Calculated properties

Task: estimate the r2SCAN meta-GGA result for cubic Rb<sub>2</sub>LiYbF<sub>6</sub> (Fm-3m).
Answer: density-of-states mass of conduction electrons 21 m0, conduction band effective density of states N<sub>c</sub> at 300 K 2.4e+21 per cm³, energy distance to the next-lowest conduction band with the same spin orientation 4.92 eV, separation between the spin-up and spin-down conduction band minima 4.95 eV, hole density-of-states effective mass 36 m0 and N<sub>V</sub> (300 K) 5.3e+21 per cm³

Task: estimate the r2SCAN+rVV10 result for tetragonal dihydrogen sulfide (I4<sub>1</sub>/acd).
Answer: density-of-states mass of conduction electrons 0.72 m0, conduction band effective density of states N<sub>c</sub> at 300 K 1.5e+19 per cm³, spacing of the two lowest CBs 0.53 eV, hole effective mass m<sub>h</sub>* 4.7 m0, hole density-of-states effective mass 7.9 m0 and N<sub>V</sub> (300 K) 5.5e+20 per cm³

Task: estimate the r2SCAN meta-GGA result for tetragonal LaPmO<sub>2</sub>Cl<sub>2</sub> (P4mm).
Answer: density-of-states mass of conduction electrons 0.82 m0, conduction band effective density of states N<sub>c</sub> at 300 K 1.9e+19 per cm³, spacing of the two lowest CBs 0.82 eV, hole effective mass m<sub>h</sub>* 2.2 m0, hole density-of-states effective mass 9.1 m0 and N<sub>V</sub> (300 K) 6.9e+20 per cm³

Q: What does r2SCAN meta-GGA give for cubic Cs<sub>2</sub>CaSnF<sub>6</sub> (Fm-3m)?
A: The density-of-states mass of conduction electrons is 3.4 m0, the conduction band effective density of states N<sub>c</sub> at 300 K is 1.6e+20 per cm³, the spacing of the two lowest CBs is 0.15 eV, the hole effective mass m<sub>h</sub>* is 2.2 m0, the hole density-of-states effective mass is 4.9 m0 and the N<sub>V</sub> (300 K) is 2.7e+20 per cm³.

Task: estimate the r2SCAN+rVV10 result for RbK2UTe4 (No. 10).
Answer: density-of-states mass of conduction electrons 7.8 m0, conduction band effective density of states N<sub>c</sub> at 300 K 5.5e+20 per cm³, energy distance to the next-lowest conduction band with the same spin orientation 0.04 eV, hole effective mass m<sub>h</sub>* 1.2 m0, hole density-of-states effective mass 1.1 m0 and N<sub>V</sub> (300 K) 2.9e+19 per cm³

Q: What does r2SCAN+rVV10 give for orthorhombic ZnSnSbP (I2<sub>1</sub>2<sub>1</sub>2<sub>1</sub>)?
A: The density-of-states mass of conduction electrons is 0.058 m0, the conduction band effective density of states N<sub>c</sub> at 300 K is 3.5e+17 per cm³, the spacing of the two lowest CBs is 0.66 eV, the hole effective mass m<sub>h</sub>* is 0.22 m0, the hole density-of-states effective mass is 0.28 m0 and the N<sub>V</sub> (300 K) is 3.8e+18 per cm³.

Task: estimate the r2SCAN meta-GGA result for Zr2ON2 (P1).
Answer: density-of-states mass of conduction electrons 0.70 m0, conduction band effective density of states N<sub>c</sub> at 300 K 1.5e+19 per cm³, spacing of the two lowest CBs 0.66 eV, hole effective mass m<sub>h</sub>* 2.5 m0, hole density-of-states effective mass 4.7 m0 and N<sub>V</sub> (300 K) 2.6e+20 per cm³

Task: estimate the r2SCAN+U result for Co3P6O20 (C2221).
Answer: density-of-states mass of conduction electrons 8.4 m0, conduction band effective density of states N<sub>c</sub> at 300 K 6.1e+20 per cm³, energy distance to the next-lowest conduction band with the same spin orientation 0.00 eV, separation between the spin-up and spin-down conduction band minima 0.98 eV, hole effective mass m<sub>h</sub>* 5.7 m0 and hole density-of-states effective mass 2.8 m0

Q: What does r2SCAN meta-GGA give for monoclinic Pb<sub>2</sub>WO<sub>5</sub> (C2/m)?
A: The density-of-states mass of conduction electrons is 1.2 m0, the conduction band effective density of states N<sub>c</sub> at 300 K is 3.2e+19 per cm³, the spacing of the two lowest CBs is 0.55 eV, the hole effective mass m<sub>h</sub>* is 2.2 m0, the hole density-of-states effective mass is 4.3 m0 and the N<sub>V</sub> (300 K) is 2.3e+20 per cm³.

Task: estimate the r2SCAN+U result for triclinic Co<sub>3</sub>PaO<sub>6</sub> (P-1).
Answer: density-of-states mass of conduction electrons 2.3 m0, conduction band effective density of states N<sub>c</sub> at 300 K 8.8e+19 per cm³, energy distance to the next-lowest conduction band with the same spin orientation 1.10 eV, separation between the spin-up and spin-down conduction band minima 0.33 eV, hole effective mass m<sub>h</sub>* 1.6 m0 and hole density-of-states effective mass 1.3 m0

Task: estimate the r2SCAN meta-GGA result for rhombohedral Ag<sub>7</sub>VF<sub>12</sub> (R-3).
Answer: density-of-states mass of conduction electrons 11 m0, conduction band effective density of states N<sub>c</sub> at 300 K 9.4e+20 per cm³, energy distance to the next-lowest conduction band with the same spin orientation 0.00 eV, separation between the spin-up and spin-down conduction band minima 0.49 eV, hole effective mass m<sub>h</sub>* 3.2 m0 and hole density-of-states effective mass 5.4 m0

Q: What does r2SCAN+rVV10 give for orthorhombic Pb<sub>3</sub>CrO<sub>6</sub> (Cmc2<sub>1</sub>)?
A: The density-of-states mass of conduction electrons is 2.8 m0, the conduction band effective density of states N<sub>c</sub> at 300 K is 1.2e+20 per cm³, the spacing of the two lowest CBs is 0.02 eV, the hole effective mass m<sub>h</sub>* is 6.2 m0, the hole density-of-states effective mass is 8.4 m0 and the N<sub>V</sub> (300 K) is 6.1e+20 per cm³.

Task: estimate the r2SCAN+U result for orthorhombic PbNiPdO<sub>4</sub> (Imma).
Answer: density-of-states mass of conduction electrons 0.84 m0, conduction band effective density of states N<sub>c</sub> at 300 K 1.9e+19 per cm³, energy distance to the next-lowest conduction band with the same spin orientation 0.07 eV, hole effective mass m<sub>h</sub>* 0.75 m0, hole density-of-states effective mass 2.1 m0 and N<sub>V</sub> (300 K) 7.8e+19 per cm³

Task: estimate the r2SCAN meta-GGA result for orthorhombic BaSbF<sub>5</sub> (Pbcm).
Answer: density-of-states mass of conduction electrons 0.76 m0, conduction band effective density of states N<sub>c</sub> at 300 K 1.7e+19 per cm³, spacing of the two lowest CBs 0.09 eV, hole effective mass m<sub>h</sub>* 2.9 m0, hole density-of-states effective mass 2.8 m0 and N<sub>V</sub> (300 K) 1.2e+20 per cm³

Q: What does r2SCAN+rVV10 give for K2Na2US4 (No. 12)?
A: The density-of-states mass of conduction electrons is 5.7 m0, the conduction band effective density of states N<sub>c</sub> at 300 K is 3.4e+20 per cm³, the energy distance to the next-lowest conduction band with the same spin orientation is 0.07 eV, the hole density-of-states effective mass is 17 m0, the N<sub>V</sub> (300 K) is 1.8e+21 per cm³ and the energy separation to the next valence band of the same spin is 0.04 eV.

Task: estimate the r2SCAN meta-GGA result for tetragonal Na<sub>2</sub>VPN<sub>4</sub> (I-4).
Answer: density-of-states mass of conduction electrons 2.6 m0, conduction band effective density of states N<sub>c</sub> at 300 K 1.1e+20 per cm³, spacing of the two lowest CBs 0.28 eV, hole effective mass m<sub>h</sub>* 2.9 m0, hole density-of-states effective mass 5.7 m0 and N<sub>V</sub> (300 K) 3.4e+20 per cm³